r2SCAN+U+rVV10 shifted to the HSE06 gap gives CoZrBr6 in C2/c, monoclinic a refractive index in the long-wavelength limit of 2.09, an ε_∞ of 4.36, a refractive index at 589 nm of 2.18, a Δn (long-wavelength limit) of 0.053, a birefringence Δn at 589 nm of 0.068 and an Abbe number (ν_d) of 14.
r2SCAN+rVV10 shifted to the HSE06 gap predicts that Rb3K4AgCl8 in C2/m, monoclinic has a refractive index in the long-wavelength limit of 1.59, an ε_∞ of 2.52, a refractive index at 589 nm of 1.60, a Δn (long-wavelength limit) of 0.009, a birefringence Δn at 589 nm of 0.010 and an Abbe number (ν_d) of 47.
r2SCAN shifted to the HSE06 gap gives RbTlF4 in Pbcm, orthorhombic a refractive index in the long-wavelength limit of 1.54, an ε_∞ of 2.37, a refractive index at 589 nm of 1.56, a Δn (long-wavelength limit) of 0.050, a birefringence Δn at 589 nm of 0.053 and an Abbe number (ν_d) of 43.
r2SCAN shifted to the HSE06 gap with spin–orbit coupling gives Cs4PbU3O12 in Im-3m a refractive index in the long-wavelength limit of 2.11, an ε_∞ of 4.44, a refractive index at 589 nm of 2.18, an Abbe number (ν_d) of 19, a direct absorption edge (α = 1 μm⁻¹) of 3.43 eV and a computed absorption onset relative to the band gap of 0.18 eV.